First-principles data

Calculations on CH3O coadsorbed with acac on Ru(0001) (acac preadsorbed at 2.5 nm⁻²) (1.59 nm² cell, acac: acetylacetonate) with r2SCAN+rVV10//rev-vdW-DF2 (remark: the same calculation in rev-vdW-DF2 missed its lab check on clean surfaces; the clean surface's cell may differ in width) yield a shift in adsorption energy vs. the clean surface (positive if weaker) of 0.19 eV.
With rev-vdW-DF2, we obtain for CH3CH2I adsorbed on Mo(110) precovered with 1.7 C6H6 per nm² (1.75 nm² cell) (remark: this method missed its lab check on clean surfaces; the clean surface's cell may differ in width) a shift in adsorption energy vs. the clean surface (positive if weaker) of 0.11 eV.
With optB88-vdW//rev-vdW-DF2, we obtain for O adatom on Ir(111) with 2.5 Me-amd per nm² preadsorbed (1.61 nm² cell, Me-amd: N,N'-dimethylacetamidinate) (remark: the same calculation in rev-vdW-DF2 missed its lab check on clean surfaces; the clean surface's cell may differ in width) a shift in adsorption energy vs. the clean surface (positive if weaker) of -0.05 eV.
With rev-vdW-DF2, we obtain for Al(N(CH3)2)3 adsorbed on Al-terminated θ-CuAl2(001) precovered with 8.2 Cl per nm² (slab area 1.83 × 10⁻¹⁴ cm² per cell) (remark: this method missed its lab check on clean surfaces; the surface itself rearranges; it binds differently on the clean surface) a shift in adsorption energy vs. the clean surface (positive if weaker) of 1.96 eV.
Calculations on HCOOH(ads) on Rh(111) (1.9 CH3C5H4/nm² preadsorbed) (slab area 1.57 × 10⁻¹⁴ cm² per cell) with r2SCAN+rVV10//rev-vdW-DF2 (remark: the same calculation in rev-vdW-DF2 missed its lab check on clean surfaces; an adsorbed state may be short-lived; the slab's lower magnetic state isn't used; the clean surface's cell may differ in width) yield a shift in adsorption energy vs. the clean surface (positive if weaker) of 0.14 eV.
Calculations on the SiHCl2 adsorbate on a tetragonal MoSi2(112) slab with Si termination and a pre-existing Cl adlayer of 8.1 atoms nm⁻² (slab area 1.24 × 10⁻¹⁴ cm² per cell) with optB88-vdW//rev-vdW-DF2 (remark: the same calculation in rev-vdW-DF2 missed its lab check on clean surfaces; the surface itself rearranges; the layer rearranges into a lower form than its reference; an adsorbed state may be short-lived; the layer has a lower arrangement that the search missed; may include a further rebuilding of the surface) yield a shift in adsorption energy vs. the clean surface (positive if weaker) of 1.65 eV.
With rev-vdW-DF2, we obtain for Ni(CH2CHCH2)Cp adsorbed on Ni/Si-terminated NiSi(111) precovered with 5.2 Cl per nm² (slab area 1.16 × 10⁻¹⁴ cm² per cell) (remark: this method missed its lab check on clean surfaces; the search may have missed a lower arrangement of the layer; it binds differently on the clean surface) a shift in adsorption energy vs. the clean surface (positive if weaker) of 1.24 eV.
Calculations on Si3H8 adsorbed on Si-terminated CoSi2(111) carrying 3.4 preadsorbed C2H5C5H4 per nm² (slab area 1.49 × 10⁻¹⁴ cm² per cell) with RPBE//rev-vdW-DF2 (remark: the same calculation in rev-vdW-DF2 missed its lab check on clean surfaces; the layer has a lower arrangement that the search missed; the clean surface's cell may differ in width) yield a shift in adsorption energy vs. the clean surface (positive if weaker) of 0.06 eV.